## Ba8Bi10O27 [R-3], (01-12) surface, ending in O over O and BaBi
r2SCAN meta-GGA results
work function: 3.97 eV

## Rh-In-Ga compound Rh$_4$In$_3$Ga [#123], (001) surface, terminated by half a layer of In over Rh
r2SCAN meta-GGA results
work function: 3.90 eV

## cadmium zinc telluride Cd$_4$ZnTe$_5$ [#160], Te$_{\mathrm{i}}$, in the growth that favours it most
r²SCAN+rVV10 with HSE06 band edges results
formation energy with Fermi level at valence band top (charge +2): 1.26 eV
formation energy with Fermi level at valence band top (charge +1): 1.02 eV
formation energy with Fermi level at valence band top (charge 0): 1.49 eV
formation energy with Fermi level at valence band top (charge -2): 4.65 eV

## η-Cu$_2$In [#194], (21$\bar{3}$1) surface, terminated by half a layer of Cu over In
r2SCAN meta-GGA results
tensile surface stress averaged over directions: 2.2 N/m

## lanthanum beryllium aluminum sulfide La$_3$BeAlS$_7$ [#173], Mg$_{\mathrm{Al}}$, in the growth that favours it most
r²SCAN with HSE06 band edges results
formation energy with Fermi level at valence band top (charge +1): 1.42 eV
formation energy with Fermi level at valence band top (charge 0): 0.83 eV
formation energy with Fermi level at valence band top (charge -1): 0.87 eV

## monoclinic zirconium(IV) oxide [#14], nearest-neighbor F$_{\mathrm{i}}$–La$_{\mathrm{Zr}}$ pair
HSE06 hybrid DFT results
remark: La_Zr–F_i(+1) can rearrange into a lower defect; the host may rearrange around La_Zr–F_i(+1); a lower state of La_Zr–F_i(+1) may be missing
net spin moment (charge +1): 1 μB

## Si (elemental silicon), migration of the Se$_{\mathrm{Si}}$–V$_{\mathrm{Si}}$ pair, q = 0, unpaired electrons: 2
r2SCAN meta-GGA results
remark: If the spin changes on the way, to 0 unpaired electrons, the barrier in r2SCAN could be as low as 2.00 eV; If the spin changes on the way, to 0 unpaired electrons, the barrier in HSE06 could be as low as 2.01 eV; this method missed its lab check
migration barrier (in all three dimensions): 2.13 eV

## magnesium hafnium oxide Mg$_2$HfO$_4$ [#12], Mn$_{\mathrm{Hf}}$
HSE06 hybrid DFT results
transition level above valence band (0/-1): 2.11 eV
transition level below conduction band (0/-1): 3.38 eV
transition level above valence band (-1/-2): 3.69 eV
transition level below conduction band (-1/-2): 1.79 eV

## Cd4Te2SeS [I-42m], F on S's site
HSE06 hybrid DFT results
transition level above valence band (+1/0): 1.36 eV
transition level below conduction band (+1/0): 0.01 eV

## BiNbO$_4$ (bismuth orthoniobate) [#52], (010) surface, terminated by half a layer of Bi over O
r2SCAN meta-GGA results
surface energy: 0.69 J/m2

## indium tin oxide In$_2$SnO$_5$ [#63], N$_{\mathrm{O}}$, site 4c at 0 0.75 0.25
r²SCAN with HSE06 band edges results
emission width at 300 K (hole capture at charge -1): 0.48 eV

## copper zinc chromium selenide CuZnCr$_4$Se$_8$ [#216], (110) surface, terminated by half a layer of Se over half a layer of Cr, half a layer of Se and CuZnCr$_2$Se$_4$
r2SCAN meta-GGA results
surface energy: 0.85 J/m2

## bismuth scandium selenide BiScSe$_3$ [#11], (10$\bar{2}$) surface, terminated by Se over BiSe, Sc and Se, from the bulk band edges
HSE06 hybrid DFT results
ionization energy: 5.85 eV

## monoclinic HfO2 [P21/c], C on O's site next to W on Hf's site
r2SCAN meta-GGA results
remark: C_O–W_Hf(+5) has rearranged away from the named sites; C_O–W_Hf can rearrange into a lower defect
binding energy (positive if they attract) (C_O(+3) + W_Hf(+2) → C_O–W_Hf(+5)): -0.53 eV

## rock-salt tantalum(IV) carbide [#225], migration of the Ge$_{\mathrm{Ta}}$–V$_{\mathrm{Ta}}$ pair
r2SCAN meta-GGA results
remark: The lowest form has the vacancy as far from the guest as the definition allows, so they may repel, and be kept together only by the definition
migration barrier (in all three dimensions): 4.36 eV
top of the highest hop in which the guest moves: 1.27 eV

## Ba-Ni-Sn compound BaNiSn$_3$ [#107], (001) surface, terminated by Ba over Sn and, on the other side, terminated by Ni over 2 Sn
r2SCAN meta-GGA results
mean surface energy: 0.75 J/m²
mean tensile surface stress averaged over directions: -0.2 N/m

## SrSbS2F [P-1], Li on Sr's site, site 2i at 0.23 0.48 0.11
r²SCAN+rVV10 with HSE06 band edges results
remark: further charges may be stable
unpaired electrons (charge 0): 1
unpaired electrons (charge -1): 0.00

## LaOPZn [#129], C$_{\mathrm{P}}$
HSE06 hybrid DFT results
remark: further charges may be stable
transition level above valence band (0/-1): 0.56 eV
transition level below conduction band (0/-1): 0.87 eV

## Ge3N4 [P31c], N vacancy, site 6c at 0.0 0.68 0.04
DD-RSH-CAM results
remark: further charges may be stable
transition level above valence band (+1/0): 2.52 eV
transition level below conduction band (+1/0): 2.00 eV
transition level above valence band (0/-1): 3.15 eV
transition level below conduction band (0/-1): 1.37 eV
transition level above valence band (-1/-2): 4.37 eV
transition level below conduction band (-1/-2): 0.15 eV

## scandium indium oxide Sc$_6$In$_2$O [#225], Sb in dilute solid solution
r2SCAN meta-GGA results
remark: it replaces In; with a chemical potential of -1.53 eV for the replaced atom
heat of solution from its element: -2.13 eV

## Ti2BN [Cmcm], (110) surface, ending in Ti over N, Ti and B
r2SCAN meta-GGA results
surface energy: 3.32 J/m2

## Rh-Ga compound RhGa$_3$ [#136], (001) surface, terminated by 1.5 Ga (out of 2 Ga) over RhGa
r2SCAN meta-GGA results
work function: 4.27 eV

## CaBr$_2$·6H$_2$O [#150], Se$_{\mathrm{Br}}$
r²SCAN+rVV10 with HSE06 band edges results
unpaired electrons (charge +1): 0.00
unpaired electrons (charge 0): 1
unpaired electrons (charge -1): 0.00

## strontium zirconium oxide Sr$_2$ZrO$_4$ [#55], Cl$_{\mathrm{O}}$, site 4g at 0.21 0.05 0
r²SCAN with HSE06 band edges results
remark: further charges may be stable
unpaired electrons (charge +1): 0.00
unpaired electrons (charge 0): 1